DFT results

DFT-PBE run on Pb₄Ti₂Sb₂O₁₃ (Imm2), +1.5% biaxial strain in the (100) plane, other dimensions held finished: computed smallest valence-to-conduction band gap at the same k-point = 1.920 eV
LAK run on CsRb3Se6 (Cm) finished: computed smallest valence-to-conduction band gap at the same k-point = 1.323 eV
r²SCANh run on ordered Mg₀.₅Cd₀.₅Te (P4̄m2) finished: computed smallest valence-to-conduction band gap at the same k-point = 2.401 eV
DFT-PBE run on Li2SrNb2O7 (Cmcm), -1.5% uniaxial strain along [010], other dimensions held finished: computed smallest valence-to-conduction band gap at the same k-point = 1.806 eV
HSE03 run on Bi₂Te₃ (R3̄m) finished: computed smallest valence-to-conduction band gap at the same k-point = 0.454 eV [experimental value: smallest direct gap 0.18 eV]
GW (G0W0 from PBE) run on CuPt-ordered Ga₀.₅Al₀.₅As finished: computed smallest valence-to-conduction band gap at the same k-point = 1.492 eV
mBJ run on SnGe3Si2N8 (Pm), +2.4% uniaxial strain along [100], other dimensions held finished: computed smallest valence-to-conduction band gap at the same k-point = 3.172 eV
DFT-PBEsol run on Cd₃SeTe₂ (P3m1), +1% uniaxial strain along [0001] finished: computed smallest valence-to-conduction band gap at the same k-point = 0.148 eV